First-principles data

## ordered Ta0.5Nb0.5C (R3m), sulfur-on-carbon substitution (site 5 of 8), 12.5% S
r2SCAN+SOC results
density of electronic states g(E) within roughly 0.4 eV on either side of the Fermi level: 0.336 states/eV per atom

## Au3Pt(11-20) surface (R-3m), 4.3 Å film
HSE06 results
remark: doubtful: it includes the strain energy of another functional's geometry
surface energy σ: 1.3 J/m²

## CsClF2 (Pnnm), neutral fluorine vacancy defect, 32-atom cell, from the pure elements
PBEsol+D3(BJ) results
remark: doubtful: it includes the strain energy of another functional's geometry
defect formation energy: 2.6 eV

## MgTaPd6 (P4/mmm), neutral Ta vacancy, 32-atom cell
r2SCAN results
average outward displacement of the defect's nearest neighbors: 0.011 angstrom
largest atomic shift in the host crystal: 0.027 angstrom

## GaAgCa2N(010) surface (P2_1/m), 7.2 Å film
HSE06 results
density of electronic states g(E) within roughly 0.2 eV on either side of the Fermi level: 0.282 states/eV per atom

## Cd4Ba4P4BrCl3 (R3m)
rev-vdW-DF2 results
ΔE_mix vs. R3m BaCdPCl and R3m BaCdPBr: 1.144 meV per atom

## Al7Ga7O12F2 (R-3), far pair
HSE06 results
remark: doubtful: it includes the strain energy of another functional's geometry
E_int of the pair (< 0 for attraction): 0.245 eV

## Y6SiTe3S2 (C2/m)
PBEsol results
mean atomic volume: 25 Å3/atom